formula  case  theory  remark  average bond length for the stretching mode [Å]
α-cristobalite SiO2(101) with 4.9 single silanols per nm²  band of the N-N stretch of NH2 bonded to Hf and N (mixed with the wag of NH2 bonded to Hf and N; one mode per cell) at the reacting site after the step O-HfCl3* + N2H4 → O-HfCl2(NHNH2)* + HCl (earlier: HfCl4 binds at O-H and loses Cl as HCl), 1.6 nm² cell  rev-vdW-DF2  the product may have lower forms  1.449